When Pb5SnS5Te in P3m1 (-2% (11-20) biaxial strain) is calculated with LAK, the calculated energy band gap is 0.17 eV.

We ran DFT-PBEsol on Co2AlSi in Immm and found that its calculated energy band gap is 0.00 eV.

We ran DFT-HSE06 on ZrO2 (zirconia) in Pbca (lattice parameters set to SnO2 values) and found that its calculated energy band gap is 5.59 eV. Measurements on unstrained ZrO2 (monoclinic, P21/c) find a band gap of 5.83 eV (direct).

We ran optB86b-vdW on CaZn2AlGa in F222 and found that its calculated energy band gap is 0.00 eV.